| formula | space group | functional | result |
|---|---|---|---|
| Pd3Pt5Ge4Si4 | Cm | PBE | mean separation ⟨d⟩ between palladium and its 6 closest neighbors 2.580 Å; mean separation ⟨d⟩ between platinum and its 6 closest neighbors 2.571 Å |
| PdPt3Ge2Si2 | Cc | PBE | mean separation ⟨d⟩ between palladium and its 6 closest neighbors 2.584 Å; mean separation ⟨d⟩ between platinum and its 6 closest neighbors 2.573 Å |
| SrPdPt | Imma | r²SCAN | mean separation ⟨d⟩ between palladium and its 6 closest neighbors 2.778 Å |